Simulation summary

compound, symmetry, system, functional, remark, CH4 dissociation barrier starting from the gas-phase molecule at the DFT level used [eV], activation barrier E_a for CH4(ads) dissociation with the exchange-correlation functional employed [eV], energy of the CH4 splitting transition state in the functional used for this attempt [eV]
gadolinium nickel hafnium oxide Gd4NiHf2O12, "P-1, triclinic", (02-1) facet, r²SCAN, "on (02−1), C next to Ni, H to Ni and O", 0.50, 0.69, 0.50